Simulation summary

Formula & Space group & Case & Theory & Remark & Result \\
\hline
GaAs & - & arsenic vacancy paired with a zinc-on-gallium substitution, total magnetic moment 1 μB for q = -1 and 0 μB for q = -2 & DD-r2SCAN & one charge is never the lowest (negative U); such values missed their lab check & E_abs for electron photoemission to the conduction band from q = -2 (vertical) 0.68 eV; vertical optical emission energy, defect to valence band, charge -2 before capture 0.67 eV \\
AlN & - & aluminum interstitial, spin magnetic moments of 1 and 0 μB in charge states 0 and -1, respectively, metastable in charge state 0 & r2SCAN meta-GGA & such energies were too low in their lab check & E_abs for electron photoemission to the conduction band from q = -1 (vertical) 1.43 eV; vertical optical emission energy, defect to valence band, charge -1 before capture 3.47 eV \\
monoclinic ZrO2 & - & gallium-on-zirconium substitution, total magnetic moment 3 μB for q = +2 and 2 μB for q = +1 & DD-r2SCAN & the same atoms are lower as another defect; the host also self-traps holes; such values missed their lab check & vertical photoionization energy for hole emission from charge state +2 1.96 eV \\
monoclinic HfO2 & - & lithium at an interstitial site paired with a titanium-on-hafnium substitution, total magnetic moment 1 μB for q = +2 and 0 μB for q = +1 & r2SCAN meta-GGA & the same atoms are lower as another defect; one charge would lose its carrier to a band; the host also self-traps holes; such energies were too low in their lab check & vertical photoionization energy for hole emission from charge state +2 0.63 eV \\
rutile GeO2 & P42/mnm & vacancy of O, net spin 0 μB at charge +2 and 1 μB at charge +1 & DD-r2SCAN & one charge is never the lowest (negative U); such values missed their lab check & E_abs for electron photoemission to the conduction band from q = +1 (vertical) 3.07 eV; vertical optical emission energy, defect to valence band, charge +1 before capture 1.93 eV \\
rutile TiO2 & No. 136 & chromium-on-titanium substitution, total magnetic moment 0 μB for q = +2 and 1 μB for q = +1 & HSE06 hybrid DFT & a lower electronic state was found; depends on the cell's size; the host also self-traps holes; such energies were too low in their lab check & vertical photoionization energy for hole emission from charge state +2 1.60 eV \\
quartz (SiO2) & No. 154 & zirconium-on-silicon substitution paired with a zirconium-on-silicon substitution, spin magnetic moments of 0 and 1 μB in charge states 0 and -1, respectively, metastable in charge state 0 & r2SCAN meta-GGA & the same atoms are lower as another defect; the pair isn't bound at some charges; such energies were too low in their lab check & E_abs for electron photoemission to the conduction band from q = -1 (vertical) 2.45 eV; vertical optical emission energy, defect to valence band, charge -1 before capture 4.16 eV \\
HfZrO4 & No. 7 & strontium-on-hafnium substitution, total magnetic moment 1 μB for q = +1 and 0 μB for q = 0 & HISS & the same atoms are lower as another defect; the host also self-traps holes; such values missed their lab check & vertical photoionization energy for hole emission from charge state +1 2.74 eV \\
β-Si3N4 & - & phosphorus-on-silicon substitution paired with a germanium-on-silicon substitution, spin magnetic moments of 1 and 0 μB in charge states 0 and -1, respectively, metastable in charge state -1 & r2SCAN meta-GGA & one charge is never the lowest (negative U); such energies were too low in their lab check & E_abs for electron photoemission to the conduction band from q = -1 (vertical) 2.99 eV; vertical optical emission energy, defect to valence band, charge -1 before capture 2.00 eV; vertical photoionization energy for hole emission from charge state 0 4.95 eV \\